compound & space group & system & functional & remark & activation energy for diffusion with a frozen-in vacancy concentration [eV] \\
\hline
TiC & Fm-3m & Be migration by the vacancy mechanism, on Ti's site, paired with a vacancy of Ti & r²SCAN & this method missed its lab check; a lower path may be missing; may be too low, as another hop didn't converge & 3.50 \\
tetragonal CuAl2 (copper dialuminide) & I4/mcm, No. 140 & vacancy-mediated migration of iridium, from substitutional Ir on the Al sublattice plus an Al vacancy, the most stable pair having Ir on an Cu site & optB86b-vdW on r2SCAN geometries & the same calculation in r2SCAN missed its lab check; a lower, disordered structure isn't counted & 0.68 \\
cubic ZrN (zirconium mononitride) & Fm-3m, No. 225 & vacancy-mediated migration of germanium, occupying the N lattice site, associated with a missing N atom & r²SCAN & this method missed its lab check & 3.25 \\
Pd2Si & P-62m & Cd migration by the vacancy mechanism, on Pd's site, paired with a vacancy of Pd & RPBE on r2SCAN geometries & the same calculation in r2SCAN missed its lab check & 1.01 \\
cubic Ni3Si (trinickel silicide) & Pm-3m, No. 221 & vacancy-mediated migration of gold, occupying the Ni lattice site, associated with a missing Ni atom & r²SCAN & this method missed its lab check; an upper bound & 0.93 \\
tetragonal Ru2Al3 & I4/mmm, No. 139 & vacancy-mediated migration of magnesium, occupying the Al lattice site, associated with a missing Al atom & PBEsol on r2SCAN geometries & the same calculation in r2SCAN missed its lab check; an upper bound & 0.90 \\
cubic NiSi2 (nickel disilicide) & Fm-3m, No. 225 & vacancy-mediated migration of scandium, from substitutional Sc on the Ni sublattice plus an Ni vacancy, the most stable pair having Sc on an Si site & optB86b-vdW on r2SCAN geometries & the same calculation in r2SCAN missed its lab check; an upper bound & 1.30 \\
trigonal Ta2N (tantalum heminitride) & P-31m, No. 162 & vacancy-mediated migration of chromium, occupying the Ta lattice site, associated with a missing Ta atom & RPBE on r2SCAN geometries & the same calculation in r2SCAN missed its lab check & 2.55 \\
cubic RuTi & Pm-3m, No. 221 & vacancy-mediated migration of palladium, occupying the Ti lattice site, associated with a missing Ti atom & r²SCAN & this method missed its lab check; may not be converged with the cell's size; an upper bound & 2.83 \\
cubic RhAl (rhodium aluminide) & Pm-3m, No. 221 & vacancy-mediated migration of yttrium, occupying the Rh lattice site, associated with a missing Rh atom & optB86b-vdW on r2SCAN geometries & the same calculation in r2SCAN missed its lab check; may not be converged with the cell's size; an upper bound & 3.16 \\
hexagonal NbSi2 (niobium disilicide) & P6_222, No. 180 & vacancy-mediated migration of molybdenum, occupying the Nb lattice site, associated with a missing Nb atom & r²SCAN & this method missed its lab check; an upper bound & 4.98 \\
tetragonal NbAl3 (niobium trialuminide) & I4/mmm, No. 139 & vacancy-mediated migration of titanium, occupying the Al lattice site, associated with a missing Al atom & PBEsol on r2SCAN geometries & the same calculation in r2SCAN missed its lab check; an upper bound & 1.06 \\